When an O atom (neighbours Ga at 1.88 Å (which has 3 O), Zn at 1.96 Å (4 O), In at 2.24 Å (5 O), Zn at 2.31 Å (4 O); 2.24 Å from the defect) at an O vacancy (charge 0; the missing O was bonded to 2 In, 1 Ga and 1 Zn; nearest metals Ga at 1.5 Å, In at 1.9 Å, Zn at 2.0 Å, In at 2.6 Å and Ga at 3.0 Å) in amorphous 3:1:2 indium-gallium-zinc oxide is calculated with LAK on r²SCAN geometries (remark: such values missed their lab check; a learned potential made the glass), the C_Q (e²qQ/h) of ¹⁷O is -2.98 MHz and the asymmetry parameter of the nuclear quadrupole interaction is 0.78. We ran LAK on r²SCAN geometries on an O atom (bonded to 1 Ga and 2 Zn; 2.83 Å from the defect) at an O vacancy holding one H (charge +1; as H on metal; the missing O was bonded to 2 In and 1 Ga; nearest metals Ga at 2.0 Å, In at 2.1 Å, In at 2.7 Å, Ga at 3.0 Å and Zn at 3.3 Å) in low-density non-crystalline InGaZnO4 (mass density 5.53 g/cm³) (remark: such values missed their lab check; a learned potential made the glass) and found that its C_Q (e²qQ/h) of ¹⁷O is 4.67 MHz. We ran DFT (r2SCAN) on an O atom (bonded to 2 In and 1 Ga; 3.67 Å from the defect) at an O vacancy holding one H (charge +1; as H on metal; the missing O was bonded to 3 In and 1 Zn; nearest metals In at 1.9 Å, In at 2.5 Å, Zn at 2.6 Å, In at 2.7 Å and In at 3.3 Å) in amorphous 2:1:1 indium-gallium-zinc oxide (remark: such values missed their lab check; a learned potential made the glass; includes a lasting rearrangement of the glass) and found that its C_Q (e²qQ/h) of ¹⁷O is 4.84 MHz and its asymmetry parameter of the nuclear quadrupole interaction is 0.78. When an O atom (bonded to 3 Ga at 1.84 to 2.00 Å) in amorphous Ga-Zn mixed oxide with a molar Ga-to-Zn ratio of 1:2 (defect-free, quenched sample 1) is calculated with r²SCAN with semicore states (remark: such values missed their lab check; a learned potential made the glass), the C_Q (e²qQ/h) of ¹⁷O is 4.79 MHz. When an O atom (bonded to 4 Zn; 3.27 Å from the defect) at interstitial H (charge -1; as a hydroxyl; nearest metals Zn at 2.2 Å, Zn at 2.3 Å, In at 2.5 Å, Zn at 2.7 Å and Zn at 2.9 Å) in amorphous 1:1:4 indium-gallium-zinc oxide is calculated with DFT (r2SCAN) (remark: such values missed their lab check; a learned potential made the glass; metals trap two of the electrons, and in HSE06 such forms are almost never as stable as charge +1; includes a lasting rearrangement of the glass), the C_Q (e²qQ/h) of ¹⁷O is -1.36 MHz and the asymmetry parameter of the nuclear quadrupole interaction is 0.89. When an O atom (bonded to 1 In and 3 Zn; 2.82 Å from the defect) at an O vacancy holding two H (charge +2; as one H on metal and a hydroxyl; the missing O was bonded to 1 In and 3 Zn; nearest metals Zn at 2.0 Å, Zn at 2.3 Å, Zn at 2.4 Å, In at 2.4 Å and Zn at 3.2 Å) in amorphous In-Zn oxide (In:Zn = 1:3) is calculated with HSE06 on r²SCAN geometries (remark: such values missed their lab check; a learned potential made the glass), the C_Q (e²qQ/h) of ¹⁷O is 1.76 MHz. When an O atom (bonded to 1 In and 3 Zn at 1.91 to 2.21 Å) in amorphous In-Zn mixed oxide with a molar In-to-Zn ratio of 1:2 (defect-free, quenched sample 2) is calculated with DFT (r2SCAN) (remark: such values missed their lab check; a learned potential made the glass), the C_Q (e²qQ/h) of ¹⁷O is 4.80 MHz and the asymmetry parameter of the nuclear quadrupole interaction is 0.29. We ran r²SCAN with semicore states on an O atom (bonded to 4 In at 2.17 to 2.38 Å) in amorphous In2O3 (defect-free, quenched sample 3) (remark: such values missed their lab check; a learned potential made the glass) and found that its C_Q (e²qQ/h) of ¹⁷O is 2.29 MHz. When an O atom (bonded to 4 In; 3.11 Å from the defect) at an O vacancy (charge 0; the missing O was bonded to 2 In and 1 Zn; nearest metals In at 1.4 Å, In at 2.1 Å, Zn at 2.2 Å, In at 3.2 Å and Zn at 3.3 Å) in amorphous 5:1:3 indium-gallium-zinc oxide is calculated with DFT (r2SCAN) (remark: such values missed their lab check; a learned potential made the glass), the C_Q (e²qQ/h) of ¹⁷O is 2.42 MHz and the asymmetry parameter of the nuclear quadrupole interaction is 0.82. We ran HSE06 on r²SCAN geometries on an O atom (bonded to 3 In and 1 Zn; 2.76 Å from the defect) at interstitial H (charge -1; as H on metal; nearest metals Zn at 1.7 Å, Zn at 1.8 Å, In at 2.4 Å, In at 3.2 Å and Ga at 3.2 Å) in amorphous In-Ga-Zn oxide (In:Ga:Zn = 4:2:3) (remark: such values missed their lab check; a learned potential made the glass; usually not the lowest form at this charge; includes a lasting rearrangement of the glass) and found that its C_Q (e²qQ/h) of ¹⁷O is 2.30 MHz. When an O atom (bonded to 2 Ga and 1 Zn; 3.05 Å from the defect) at an O vacancy (charge 0; the missing O was bonded to 1 In and 2 Ga; nearest metals In at 1.4 Å, Ga at 2.0 Å, Ga at 2.5 Å, Zn at 3.5 Å and Ga at 3.5 Å) in amorphous 2:3:1 indium-gallium-zinc oxide is calculated with DFT (r2SCAN) (remark: such values missed their lab check; a learned potential made the glass), the C_Q (e²qQ/h) of ¹⁷O is 5.33 MHz and the asymmetry parameter of the nuclear quadrupole interaction is 0.29. We ran LAK on r²SCAN geometries on an O atom (bonded to 1 In and 2 Ga; 3.59 Å from the defect) at an O vacancy (charge +2; the missing O was bonded to 3 Ga; nearest metals Ga at 1.8 Å, Ga at 2.1 Å, Ga at 2.3 Å, In at 2.8 Å and Ga at 3.3 Å) in amorphous In-Ga-Zn oxide (In:Ga:Zn = 1:4:1) (remark: such values missed their lab check; a learned potential made the glass; includes a lasting rearrangement of the glass) and found that its C_Q (e²qQ/h) of ¹⁷O is 5.06 MHz. When an O atom (bonded to 1 In and 3 Zn at 1.94 to 2.19 Å) in amorphous 5:1:6 indium-gallium-zinc oxide (defect-free, quenched sample 2) is calculated with HSE06 on r²SCAN geometries (remark: such values missed their lab check; a learned potential made the glass), the C_Q (e²qQ/h) of ¹⁷O is -1.55 MHz. When an O atom (bonded to 4 In; 2.78 Å from the defect) at interstitial H (charge -1; as H on metal; nearest metals In at 1.8 Å, In at 2.1 Å, In at 3.1 Å, In at 3.5 Å and In at 3.7 Å) in amorphous In-Ga mixed oxide with a molar In-to-Ga ratio of 3:1 is calculated with HSE06 on r²SCAN geometries (remark: such values missed their lab check; a learned potential made the glass; usually not the lowest form at this charge), the C_Q (e²qQ/h) of ¹⁷O is 2.06 MHz. We ran HSE06 on r²SCAN geometries on an O atom (bonded to 1 In and 3 Zn; 2.58 Å from the defect) at an O vacancy holding two H (charge 0; as two H on metals; the missing O was bonded to 2 In and 2 Zn; nearest metals Zn at 2.1 Å, Zn at 2.2 Å, In at 2.2 Å, In at 2.5 Å and Zn at 3.5 Å) in amorphous 1:1:2 indium-gallium-zinc oxide (remark: such values missed their lab check; a learned potential made the glass) and found that its C_Q (e²qQ/h) of ¹⁷O is 0.83 MHz. When an O atom (bonded to 3 In at 2.03 to 2.07 Å) in amorphous In-Zn oxide (In:Zn = 5:1) (defect-free, quenched sample 2) is calculated with DFT (r2SCAN) (remark: such values missed their lab check; a learned potential made the glass), the C_Q (e²qQ/h) of ¹⁷O is 5.38 MHz and the asymmetry parameter of the nuclear quadrupole interaction is 0.43. When an O atom (bonded to 4 Zn; 3.81 Å from the defect) at interstitial H (charge +1; as a hydroxyl; nearest metals Zn at 2.4 Å, In at 2.8 Å, Zn at 2.8 Å, Zn at 2.8 Å and In at 2.9 Å) in amorphous In-Zn oxide (In:Zn = 1:5) is calculated with DFT (r2SCAN) (remark: such values missed their lab check; a learned potential made the glass; includes a lasting rearrangement of the glass), the C_Q (e²qQ/h) of ¹⁷O is -3.07 MHz and the asymmetry parameter of the nuclear quadrupole interaction is 0.39. We ran LAK on r²SCAN geometries on an O atom (bonded to 4 In; 2.58 Å from the defect) at an O vacancy holding one H (charge +1; as H on metal; the missing O was bonded to 2 In and 1 Ga; nearest metals In at 1.8 Å, In at 2.0 Å, Ga at 2.8 Å, In at 3.6 Å and Ga at 3.7 Å) in amorphous In-Ga oxide (In:Ga = 1:1) (remark: such values missed their lab check; a learned potential made the glass; includes a lasting rearrangement of the glass) and found that its C_Q (e²qQ/h) of ¹⁷O is -2.16 MHz. When an O atom (bonded to 3 Ga; 3.12 Å from the defect) at interstitial H (charge +1; as a hydroxyl; nearest metals Ga at 2.4 Å, Ga at 2.5 Å, Ga at 2.8 Å, Ga at 3.3 Å and Ga at 3.3 Å) in glassy Ga2O3 is calculated with DFT (r2SCAN) (remark: such values missed their lab check; a learned potential made the glass; includes a lasting rearrangement of the glass), the C_Q (e²qQ/h) of ¹⁷O is 5.48 MHz and the asymmetry parameter of the nuclear quadrupole interaction is 0.06. When an O atom (bonded to 1 In and 2 Zn; to 1 In and 3 Zn without the defect; 3.33 Å from the defect) at an O vacancy (charge 0; the missing O was bonded to 1 In and 2 Zn; nearest metals In at 1.2 Å, Zn at 2.3 Å, Zn at 2.4 Å, In at 3.0 Å and Zn at 3.1 Å) in amorphous In-Ga-Zn oxide (In:Ga:Zn = 2:1:3) is calculated with LAK on r²SCAN geometries (remark: such values missed their lab check; a learned potential made the glass; includes a lasting rearrangement of the glass), the C_Q (e²qQ/h) of ¹⁷O is 3.33 MHz. We ran LAK on r²SCAN geometries on an O atom (bonded to 1 In and 3 Zn at 1.90 to 2.18 Å) in amorphous In-Ga-Zn oxide (In:Ga:Zn = 1:3:6) (defect-free, quenched sample 3) (remark: such values missed their lab check; a learned potential made the glass) and found that its C_Q (e²qQ/h) of ¹⁷O is 2.83 MHz. We ran DFT (r2SCAN) on an O atom (bonded to 2 In, 1 Ga and 1 Zn; 3.74 Å from the defect) at an O vacancy holding two H (charge 0; as two H on metals; the missing O was bonded to 3 In and 1 Ga; nearest metals Ga at 1.9 Å, In at 2.3 Å, In at 2.6 Å, In at 2.6 Å and Ga at 3.3 Å) in amorphous 2:1:2 indium-gallium-zinc oxide (remark: such values missed their lab check; a learned potential made the glass) and found that its C_Q (e²qQ/h) of ¹⁷O is 2.57 MHz and its asymmetry parameter of the nuclear quadrupole interaction is 0.40. When an O atom (bonded to 3 In; 1.89 Å from the defect) at an O vacancy (charge +2; the missing O was bonded to 4 In; nearest metals In at 2.0 Å, In at 2.1 Å, In at 2.3 Å, In at 2.6 Å and In at 3.4 Å) in amorphous In-Zn mixed oxide with a molar In-to-Zn ratio of 2:1 is calculated with DFT (r2SCAN) (remark: such values missed their lab check; a learned potential made the glass), the C_Q (e²qQ/h) of ¹⁷O is 5.47 MHz and the asymmetry parameter of the nuclear quadrupole interaction is 0.23. When an O atom (bonded to 2 In and 1 Ga; 2.71 Å from the defect) at interstitial H (charge -1; as H on metal; nearest metals In at 1.8 Å, In at 2.1 Å, Ga at 3.3 Å, Zn at 3.4 Å and In at 3.6 Å) in amorphous 2:2:1 indium-gallium-zinc oxide is calculated with HSE06 on r²SCAN geometries (remark: such values missed their lab check; a learned potential made the glass; usually not the lowest form at this charge), the C_Q (e²qQ/h) of ¹⁷O is 5.34 MHz. When an O atom (bonded to 1 In and 2 Ga at 1.84 to 2.21 Å) in amorphous 1:3:2 indium-gallium-zinc oxide (defect-free, quenched sample 4) is calculated with LAK on r²SCAN geometries (remark: such values missed their lab check; a learned potential made the glass), the C_Q (e²qQ/h) of ¹⁷O is 5.09 MHz. When an O atom (bonded to 4 In; 3.04 Å from the defect) at an O vacancy (charge 0; the missing O was bonded to 3 In; nearest metals In at 1.8 Å, In at 2.3 Å, In at 2.3 Å, In at 3.1 Å and In at 3.6 Å) in amorphous 10:1:1 indium-gallium-zinc oxide is calculated with LAK on r²SCAN geometries (remark: such values missed their lab check; a learned potential made the glass; it may ionize in a larger cell), the C_Q (e²qQ/h) of ¹⁷O is 3.24 MHz.